DFT results

* cubic perovskite CsCaCl$_{3}$ (Pm$\bar{3}$m): HSE06 calculated energy band gap 6.8 eV
* monoclinic Sn$_{2}$ClF$_{3}$ (P2$_{1}$/m): r2SCAN+rVV10 d$_{NN}$(Sn–F) 2.11 Å, d$_{NN}$(Sn–Cl) 2.88 Å
* triclinic Mn$_{5}$W(PO$_{4}$)$_{6}$ (P1): r2SCAN+U formation energy -2.3 eV atom⁻¹
* cubic Co$_{25}$Al$_{4}$ (I$\bar{4}$3m): r2SCAN V$_{zz}$(Al) 0.48 ×10²¹ V/m², Al quadrupolar asymmetry parameter η$_{Q}$ 0.00, absolute value of the nuclear quadrupole coupling constant of aluminum 1.71 MHz, maximum aluminum nuclear quadrupole resonance (NQR) frequency 0.513 MHz
* orthorhombic La$_{3}$Ru$_{2}$Zn$_{9}$ (Immm): r2SCAN C$_{44}$ 16.9 GPa, C$_{55}$ 40.8 GPa, C$_{66}$ 49.5 GPa
* tetragonal MgMnP (P4/nmm): r2SCAN ρλ product along the least favorable axis 56.3 ×10⁻¹⁶ Ω m²
* monoclinic ZnCrSnF$_{6}$ (Cc): r2SCAN+U m* of holes at 29° from the normal to (100) 22 m₀, effective mass of holes at an angle of 2° to [10$\bar{1}$] 39 m₀
* monoclinic Zn$_{4}$MnOS$_{4}$ (Cm): r2SCAN E_above_hull 91 meV per atom, cohesive energy (E$_{coh}$) 3.45 eV atom⁻¹, mass density 4.24 g/cm³
* orthorhombic Y$_{4}$BiTe$_{3}$ (Cmmm): r2SCAN+rVV10 Re ε$_{r}$ at 633 nm wavelength 3.1, imaginary part of the dielectric function at 633 nm 3.7
* PdBaGeSi2 (I4mm): r2SCAN density of states at the Fermi energy 0.33 per eV per atom
* monoclinic Zn$_{2}$SiF$_{8}$ (C2/m): r2SCAN + spin-orbit coupling valence-band spin splitting 0.00 meV, VB spin-splitting coefficient α 0.00 eV Å, conduction band spin-splitting energy 0.00 meV, spin-splitting coefficient α$_{CB}$ 0.00 eV Å
* tetragonal HfNi$_{3}$Pt$_{4}$ (I4/mmm): r2SCAN ε$_{2}$ at 3 eV excluding the intraband (Drude) term 17, ε$_{2}$ at 5 eV excluding the intraband (Drude) term 8.0
* tetragonal Fr$_{3}$Na(O$_{2}$)$_{4}$ (I$\bar{4}$2m): r2SCAN V$_{zz}$(Na) -0.69 ×10²¹ V/m², Na quadrupolar asymmetry parameter η$_{Q}$ 0.06, absolute value of the nuclear quadrupole coupling constant of sodium 1.74 MHz, maximum sodium nuclear quadrupole resonance (NQR) frequency 0.870 MHz
* Hg2NbCl5 (I4mm): r2SCAN+rVV10 formation energy -1.1 eV atom⁻¹
* tetragonal V$_{2}$Rh$_{3}$Zn (P4/mmm): r2SCAN reflectance at 450 nm 61 %, reflectance at 550 nm 62 %, reflectance at 633 nm 64 %, reflectance at 650 nm 64 %
* tetragonal Y$_{3}$Rh$_{4}$In (P4/mmm): r2SCAN hyperbolic spectral bandwidth Δ(ħω) 0.00 eV, mean imaginary part of the interband dielectric function from 800 to 2500 nm 36
* trigonal Hf$_{10}$Si$_{7}$ (P$\bar{3}$1m): r2SCAN ρλ product along the least favorable axis 41.6 ×10⁻¹⁶ Ω m²
* NbVMn2 (P4/mmm): r2SCAN volume-normalized absorption cross section of a small nanosphere in water (400–700 nm) 10 μm²/μm³, volume-normalized absorption cross section of a small nanosphere in water (700–1350 nm) 6.5 μm²/μm³
* orthorhombic CsZnAlAs$_{2}$ (Cmme): r2SCAN+rVV10 energy separation between the two highest valence bands 0.36 eV
* monoclinic Hf$_{4}$Ni$_{2}$Ga$_{5}$ (P2/m): r2SCAN bare plasma frequency ω$_{pl}$ 3.79 eV, Fermi-surface rms average of v$_{F}$ 4.61 ×10⁵ m/s, electrical resistivity times electron MFP 16.7 ×10⁻¹⁶ Ω m², plasma frequency along the direction where it is lowest 2.99 eV, maximum plasma frequency 4.74 eV, resistivity–mean free path product along the best axis 11.3 ×10⁻¹⁶ Ω m²
* monoclinic Pb$_{3}$(PO$_{4}$)$_{2}$ (C2/c): r2SCAN C$_{11}$ 49.3 GPa, C$_{12}$ 29.7 GPa, C$_{13}$ 19.9 GPa, C$_{22}$ 87.7 GPa, C$_{23}$ 43.4 GPa, C$_{33}$ 91.9 GPa
* tetragonal UNI (P4/nmm): r2SCAN+rVV10 ε$_{2}$ at 3 eV excluding the intraband (Drude) term 2.3, ε$_{2}$ at 5 eV excluding the intraband (Drude) term 5.9
* ZrMo (Imma): r2SCAN atomic volume 19 Å3/atom
* trigonal AlIr$_{2}$O$_{6}$ (P321): r2SCAN Al 3p projected DOS at the Fermi level (states/eV per Al atom) 0.017, Ir 5d projected DOS at the Fermi level (states/eV per Ir atom) 1.01, O 2p projected DOS at the Fermi level (states/eV per O atom) 0.30